DFT results

ωB97M-V//ωB97X-D3(BJ) predicts that the formation of rearranged Pd(OAc)⁻ and neutral OAc by DEA to gaseous Pd(OAc)2 (remark: not checked against measurements) has a thermochemical threshold energy at 0 K of 2.04 eV.
CCSD(T)//ωB97X-D3(BJ) gives the gas-phase dissociative ionization e⁻ + In(OMe)3 → In(OMe)2⁺ + OCH3 + 2 e⁻ (remark: not checked against measurements) a thermochemical threshold energy at 0 K of 10.36 eV.
PBE0-D3(BJ)//ωB97X-D3(BJ) gives the gas-phase dissociative ionization e⁻ + SnF(OH)3 → SnF(OH)2⁺ + OH + 2 e⁻ (remark: not checked against measurements) a thermochemical threshold energy at 0 K of 12.24 eV.
B2GP-PLYP-D3(BJ)//ωB97X-D3(BJ) predicts that the gas-phase dissociative electron attachment e⁻ + B(O)Me → BMe + O⁻ (remark: not checked against measurements) has a thermochemical threshold energy at 0 K of 7.94 eV.
PBE0-D3(BJ)//ωB97X-D3(BJ) gives the gas-phase dissociative electron attachment e⁻ + AlMe(NEt2) → AlMe + NEt2⁻ (remark: not checked against measurements) a thermochemical threshold energy at 0 K of 1.77 eV.
PBE0-D3(BJ)//ωB97X-D3(BJ) gives the gas-phase ion-pair formation e⁻ + Pt(acac)2 → Pt(acac)⁺ + acac⁻ + e⁻ (acac: acetylacetonato) (remark: not checked against measurements) a thermochemical threshold energy at 0 K of 9.08 eV.
B2GP-PLYP-D3(BJ)//ωB97X-D3(BJ) predicts that the gas-phase dissociative electron attachment e⁻ + BMeBr → BBr + CH3⁻ (remark: not checked against measurements) has a thermochemical threshold energy at 0 K of 2.96 eV.
r²SCAN-D4//ωB97X-D3(BJ) predicts that the gas-phase dissociative electron attachment e⁻ + CH3C≡CH → CH2C≡CH + H⁻ (parent molecule: propyne) (remark: not checked against measurements) has a thermochemical threshold energy at 0 K of 2.87 eV.
ωB97M-V//ωB97X-D3(BJ) predicts that the polar dissociation of an isolated LaOF molecule to LaF⁺ and O⁻ by electron impact (remark: not checked against measurements) has a thermochemical threshold energy at 0 K of 11.30 eV.
r²SCAN-D4//ωB97X-D3(BJ) gives the gas-phase ion-pair formation e⁻ + GaMe(SMe) → Ga(SMe)⁺ + CH3⁻ + e⁻ (remark: not checked against measurements) a thermochemical threshold energy at 0 K of 9.61 eV.
PBE0-D3(BJ)//ωB97X-D3(BJ) gives the gas-phase dissociative ionization e⁻ + W(CO)(PH3) → W(PH3) + CO⁺ + 2 e⁻ (remark: not checked against measurements; a ground state's spin is unsure) a thermochemical threshold energy at 0 K of 16.12 eV.
ωB97M-V//ωB97X-D3(BJ) gives the dissociative attachment of a free electron to SiF2Cl (gas phase, products SiFCl⁻ and F) (remark: not checked against measurements) a thermochemical threshold energy at 0 K of 3.73 eV.
ωB97M-V//ωB97X-D3(BJ) gives the gas-phase dissociative ionization e⁻ + InMe2(dmae) → InMe(dmae) + CH3⁺ + 2 e⁻ (dmae: 2-dimethylaminoethoxo) (remark: not checked against measurements) a thermochemical threshold energy at 0 K of 12.55 eV.
B2GP-PLYP-D3(BJ)//ωB97X-D3(BJ) predicts that the gas-phase dissociative electron attachment e⁻ + IrCl(PF3) → IrCl⁻ + PF3 (remark: not checked against measurements; a ground state's spin is unsure) has a thermochemical threshold energy at 0 K of 0.67 eV.
r²SCAN-D4//ωB97X-D3(BJ) gives the gas-phase ion-pair formation e⁻ + SeCl(NMe2) → SeCl⁻ + NMe2⁺ + e⁻ (remark: not checked against measurements; a ground state's spin is unsure; the ion is taken intact, though it has a lower isomer) a thermochemical threshold energy at 0 K of 8.46 eV.
PBE0-D3(BJ)//ωB97X-D3(BJ) predicts that the dissociative attachment of a free electron to Ru(O)H2 (gas phase, products Ru(O)H⁻ and H) (remark: not checked against measurements; a ground state's spin is unsure) has a thermochemical threshold energy at 0 K of 1.39 eV.